DFT results

compound	system	functional	remark	infrared intensity (per cell, field normal to the surface) [km/mol]
α-cristobalite SiO2(101) with a single-silanol density of 4.9 nm⁻²	band of the O-H stretch of OH bonded to Hf (one mode per cell) at the reacting site after the step Hf-O-H* + ZnEt2 → Hf-O-ZnEt* + C2H6 (earlier: HfCl4 binds at O-H and loses Cl as HCl, then H2O replaces the grafted group's Cl with OH, releasing HCl (three times)), 1.6 nm² surface cell	rev-vdW-DF2	not checked against measurements; the product may have lower forms	4.6